Computed values

ZrAuAl2(001) (Cmcm, orthorhombic), 13.4 Å thick layer by rMS-RPBEl → density of electronic states g(E) within roughly 0.2 eV on either side of the Fermi level 0.662 states/eV per atom
NbAu2Ag (R3m, rhombohedral) by GGA-PBEsol → density of electronic states g(E) within roughly 0.2 eV on either side of the Fermi level 0.631 states/eV per atom, average electron speed at the Fermi level 5.170 10⁵ m/s, arithmetic mean of the Voigt and Reuss shear moduli 18.92 GPa, polycrystalline Young's modulus (Hill) 54.58 GPa, elastic tensor component C11 175.9 GPa, elastic tensor component C12 165.2 GPa